{"formula": "an NbOI2-type monolayer of NbOFCl (F above, Cl below)", "case": "in a form with the cell's two metals shifted opposite ways, on its own relaxed lattice", "xc": "PBEsol", "remark": "not checked against measurements", "energy referenced to the polar configuration [meV per 8-atom cell]": -4.12}